First-principles data

[revM06] BeCd3Te4 (P-43m), Se substituting for Te, 1 in 16: calculated largest eigenvalue gap in the neighborhood of the Fermi level = 3.444 eV, calculated HOMO-LUMO gap = 3.444 eV
[HSE03] UNa2O4 (No. 55), N_O (5-fold site), 12.5% N: calculated largest eigenvalue gap in the neighborhood of the Fermi level = 1.443 eV, calculated HOMO-LUMO gap = 1.310 eV, maximum local spin moment = 0.382 μ_B